We ran TASK on a regular C-C bond with added 2 H near the interface of SiO2 on the polar faces of 4H-SiC (model 4) (4H-SiC(0001) Si-face/SiO2, interface no. 1, 1.1 Å on the semiconductor side) (remark: one site in one model; a metastable level in HSE06; the same calculation in HSE06 missed its lab check) and found that its transition level above valence band of 4H-SiC (-1/-2) is 2.24 eV.